ωB97M-V//r2SCAN+rVV10 with a CCSD(T) cluster correction run on H-covered Si(001)-2×1 with rebonded SB steps, reaction BH3(g) + H* → BH2* + H2(g) (exchange with a surface group; the two bonds swap partners) at a surface Si atom that is rebonded to a step, 4.73 nm² cell (remark: not checked against measurements; a higher saddle may lie on the way; other bonds change too; the saddle covers only a later part of the step) finished: reverse barrier (from the adsorbed products) = 0.58 eV